Computed values

Calculations on a 3-atom In cluster on Si(111), with one CH3 on each top Si atom (lowest form found, unreacted with the surface) with rev-vdW-DF2 (remark: the same calculation in r2SCAN+rVV10 missed its lab check) yield an Eb/n relative to isolated adatoms (positive = attractive) of 0.85 eV, an E_(N−1) + E1 − EN (adsorbed clusters and isolated adatom) of 1.33 eV and an average energy per atom needed to remove all atoms of the cluster from the surface to vacuum as free atoms of 1.10 eV.
With HSE06+D3(BJ)//r2SCAN+rVV10, we obtain for Bi_2 cluster on 1L-MoTe2 (lowest-energy structure found, unreacted with the surface) (remark: the same calculation in r2SCAN+rVV10 missed its lab check) an Eb/n relative to isolated adatoms (positive = attractive) of 0.96 eV, an E_(N−1) + E1 − EN (adsorbed clusters and isolated adatom) of 1.93 eV and an average energy per atom needed to remove all atoms of the cluster from the surface to vacuum as free atoms of 1.64 eV.